[DFT (PBEsol)] Hf3ZrO8 [P1, triclinic], neutral interstitial hydrogen atom, 36-atom cell: largest displacement of a host atom = 0.257 angstrom
[DFT-LDA] NaInW2O8 [P2], neutral O vacancy (site 4 of 4), 24-atom cell: largest displacement of a host atom = 0.423 angstrom